{"formula": "3C-SiC", "case": "C-site I, +1 charge state, 1 × 10²⁰ defects per cm³, excluding phonon scattering by free carriers", "xc": "HSE06 (partly with r²SCAN force constants) + T-matrix and Boltzmann transport", "remark": "the same calculation in r2SCAN missed its lab check on dopants that give free carriers; the defect's scattering is probably a little low; from a small supercell, whose images affect the defect strongly", "⟨τph-def⁻¹⟩ at 2 THz [ns⁻¹]": 2.7, "⟨τph-def⁻¹⟩ at 3 THz [ns⁻¹]": 150, "⟨τph-def⁻¹⟩ at 4 THz [ns⁻¹]": 240, "⟨τph-def⁻¹⟩ at 6 THz [ns⁻¹]": 62, "⟨τph-def⁻¹⟩ at 8 THz [ns⁻¹]": 110, "⟨τph-def⁻¹⟩ at 12 THz [ns⁻¹]": 110}
{"formula": "beta-Si3N4", "sg": "P63/m", "case": "Si-site vanadium, +1 charge state, 1 × 10²⁰ defects per cm³, excluding phonon scattering by free carriers", "xc": "PBEsol (partly with r²SCAN force constants) + T-matrix and Boltzmann transport", "remark": "the same calculation in r2SCAN missed its lab check on dopants that give free carriers; the defect's scattering is probably a little low; this method makes the pure crystal's conductivity far too high", "⟨τph-def⁻¹⟩ at 2 THz [ns⁻¹]": 0.62, "⟨τph-def⁻¹⟩ at 3 THz [ns⁻¹]": 5.5, "⟨τph-def⁻¹⟩ at 4 THz [ns⁻¹]": 12, "⟨τph-def⁻¹⟩ at 6 THz [ns⁻¹]": 98, "⟨τph-def⁻¹⟩ at 8 THz [ns⁻¹]": 85, "⟨τph-def⁻¹⟩ at 12 THz [ns⁻¹]": 69}
{"formula": "GaInZnO4", "sg": "R3m", "case": "Zn-site Ag, ordered model, q = +1, n_def = 1×10²⁰ cm⁻³, without phonon-carrier scattering", "xc": "HSE06 (partly with r²SCAN force constants) + T-matrix and Boltzmann transport", "remark": "the same calculation in r2SCAN missed its lab check on dopants that give free carriers; the defect's scattering is probably a little low; the real, disordered material conducts heat much less well", "⟨τph-def⁻¹⟩ at 0.5 THz [ns⁻¹]": 0.048, "⟨τph-def⁻¹⟩ at 1 THz [ns⁻¹]": 0.95, "⟨τph-def⁻¹⟩ at 1.5 THz [ns⁻¹]": 9.4, "⟨τph-def⁻¹⟩ at 2 THz [ns⁻¹]": 130, "⟨τph-def⁻¹⟩ at 3 THz [ns⁻¹]": 60, "⟨τph-def⁻¹⟩ at 4 THz [ns⁻¹]": 59}
{"formula": "wurtzite ZnO", "sg": "P63mc", "case": "Au on Zn's site, charge +1, Au relaxed off the site, no free-carrier scattering, 1e20 defects/cm³", "xc": "PBEsol (partly with r²SCAN force constants) + T-matrix and Boltzmann transport", "remark": "the same calculation in r2SCAN missed its lab check on dopants that give free carriers; the defect's scattering is probably a little low; sensitive to a small gap between the defect's levels", "⟨τph-def⁻¹⟩ at 1.5 THz [ns⁻¹]": 21, "⟨τph-def⁻¹⟩ at 2 THz [ns⁻¹]": 120, "⟨τph-def⁻¹⟩ at 3 THz [ns⁻¹]": 52, "⟨τph-def⁻¹⟩ at 4 THz [ns⁻¹]": 51}
{"formula": "bixbyite In2O3", "case": "In-site La, In site with C2 symmetry, charge state +2, free-carrier scattering neglected, defect concentration 1 × 10²⁰ cm⁻³", "xc": "PBEsol (partly with r²SCAN force constants) + T-matrix and Boltzmann transport", "remark": "the same calculation in r2SCAN missed its lab check on dopants that give free carriers; the defect's scattering is probably a little low; rough, as an atom is too loosely held to be harmonic", "⟨τph-def⁻¹⟩ at 0.5 THz [ns⁻¹]": 1.2, "⟨τph-def⁻¹⟩ at 1 THz [ns⁻¹]": 43, "⟨τph-def⁻¹⟩ at 1.5 THz [ns⁻¹]": 150, "⟨τph-def⁻¹⟩ at 2 THz [ns⁻¹]": 110, "⟨τph-def⁻¹⟩ at 3 THz [ns⁻¹]": 120, "⟨τph-def⁻¹⟩ at 4 THz [ns⁻¹]": 97}
{"formula": "MgO", "case": "Mg-site Pd, +2 charge state, 1 × 10²⁰ defects per cm³, excluding phonon scattering by free carriers", "xc": "HSE06 (partly with r²SCAN force constants) + T-matrix and Boltzmann transport", "remark": "the same calculation in r2SCAN missed its lab check on dopants that give free carriers; the defect's scattering is probably a little low", "⟨τph-def⁻¹⟩ at 2 THz [ns⁻¹]": 1.0, "⟨τph-def⁻¹⟩ at 3 THz [ns⁻¹]": 6.0, "⟨τph-def⁻¹⟩ at 4 THz [ns⁻¹]": 28, "⟨τph-def⁻¹⟩ at 6 THz [ns⁻¹]": 170, "⟨τph-def⁻¹⟩ at 8 THz [ns⁻¹]": 96, "⟨τph-def⁻¹⟩ at 12 THz [ns⁻¹]": 160}
{"formula": "rutile SnO2", "case": "interstitial Li atom, +1 charge state, 1 × 10²⁰ defects per cm³, excluding phonon scattering by free carriers", "xc": "PBEsol (partly with r²SCAN force constants) + T-matrix and Boltzmann transport", "remark": "the same calculation in r2SCAN missed its lab check on dopants that give free carriers; the defect's scattering is probably a little low", "⟨τph-def⁻¹⟩ at 1.5 THz [ns⁻¹]": 0.90, "⟨τph-def⁻¹⟩ at 2 THz [ns⁻¹]": 4.8, "⟨τph-def⁻¹⟩ at 3 THz [ns⁻¹]": 29, "⟨τph-def⁻¹⟩ at 4 THz [ns⁻¹]": 26, "⟨τph-def⁻¹⟩ at 6 THz [ns⁻¹]": 37, "⟨τph-def⁻¹⟩ at 8 THz [ns⁻¹]": 85}
{"formula": "Si", "case": "Rh on a lattice site, uncharged, spin moment 1 μB per defect, 1e20 defects per cm³", "xc": "PBEsol (partly with r²SCAN force constants) + T-matrix and Boltzmann transport", "remark": "the same calculation in r2SCAN missed its lab check; leaves out scattering by the defect's spin or reorientation; rough, as its electronic state depends on the k-points", "⟨τph-def⁻¹⟩ at 1 THz [ns⁻¹]": 3.2, "⟨τph-def⁻¹⟩ at 1.5 THz [ns⁻¹]": 83, "⟨τph-def⁻¹⟩ at 2 THz [ns⁻¹]": 300, "⟨τph-def⁻¹⟩ at 3 THz [ns⁻¹]": 160, "⟨τph-def⁻¹⟩ at 4 THz [ns⁻¹]": 100, "⟨τph-def⁻¹⟩ at 6 THz [ns⁻¹]": 100}
{"formula": "c-BN", "case": "interstitial C atom, q = -1, S = 1/2, n_def = 1 × 10²⁰ cm⁻³, no scattering by free electrons or holes", "xc": "HSE06 (partly with r²SCAN force constants) + T-matrix and Boltzmann transport", "remark": "the same calculation in r2SCAN missed its lab check on dopants that give free carriers; the defect's scattering is probably a little low; leaves out scattering by the defect's spin or reorientation; from a small supercell, whose images affect the defect strongly", "⟨τph-def⁻¹⟩ at 3 THz [ns⁻¹]": 0.29, "⟨τph-def⁻¹⟩ at 4 THz [ns⁻¹]": 1.1, "⟨τph-def⁻¹⟩ at 6 THz [ns⁻¹]": 9.6, "⟨τph-def⁻¹⟩ at 8 THz [ns⁻¹]": 180, "⟨τph-def⁻¹⟩ at 12 THz [ns⁻¹]": 130, "⟨τph-def⁻¹⟩ at 16 THz [ns⁻¹]": 130}
{"formula": "AlSb", "case": "interstitial Si atom, +2 charge state, 1 × 10²⁰ defects per cm³, excluding phonon scattering by free carriers", "xc": "PBEsol (partly with r²SCAN force constants) + T-matrix and Boltzmann transport", "remark": "the same calculation in r2SCAN missed its lab check on dopants that give free carriers; the defect's scattering is probably a little low", "⟨τph-def⁻¹⟩ at 0.5 THz [ns⁻¹]": 0.064, "⟨τph-def⁻¹⟩ at 1 THz [ns⁻¹]": 2.4, "⟨τph-def⁻¹⟩ at 1.5 THz [ns⁻¹]": 74, "⟨τph-def⁻¹⟩ at 2 THz [ns⁻¹]": 57, "⟨τph-def⁻¹⟩ at 3 THz [ns⁻¹]": 110}
{"formula": "cubic diamond (C)", "case": "Be on a lattice site, 1 × 10^20 defects per cm^3, each with charge +1 and 3 unpaired electrons, no phonon scattering by free carriers", "xc": "PBEsol (partly with r²SCAN force constants) + T-matrix and Boltzmann transport", "remark": "the same calculation in r2SCAN missed its lab check on dopants that give free carriers; leaves out scattering by the defect's spin or reorientation; from a small supercell, whose images affect the defect strongly", "⟨τph-def⁻¹⟩ at 4 THz [ns⁻¹]": 0.30, "⟨τph-def⁻¹⟩ at 6 THz [ns⁻¹]": 1.5, "⟨τph-def⁻¹⟩ at 8 THz [ns⁻¹]": 5.1, "⟨τph-def⁻¹⟩ at 12 THz [ns⁻¹]": 33, "⟨τph-def⁻¹⟩ at 16 THz [ns⁻¹]": 160, "⟨τph-def⁻¹⟩ at 24 THz [ns⁻¹]": 96}
{"formula": "wurtzite GaN", "sg": "P63mc", "case": "W on Ga's site, charge +1, 2 unpaired electrons, no free-carrier scattering, 1e20 defects/cm³", "xc": "PBEsol (partly with r²SCAN force constants) + T-matrix and Boltzmann transport", "remark": "the same calculation in r2SCAN missed its lab check on dopants that give free carriers; the defect's scattering is probably a little low; leaves out scattering by the defect's spin or reorientation; from a small supercell, whose images affect the defect strongly", "⟨τph-def⁻¹⟩ at 1 THz [ns⁻¹]": 0.32, "⟨τph-def⁻¹⟩ at 1.5 THz [ns⁻¹]": 2.8, "⟨τph-def⁻¹⟩ at 2 THz [ns⁻¹]": 45, "⟨τph-def⁻¹⟩ at 3 THz [ns⁻¹]": 160, "⟨τph-def⁻¹⟩ at 4 THz [ns⁻¹]": 51, "⟨τph-def⁻¹⟩ at 6 THz [ns⁻¹]": 44}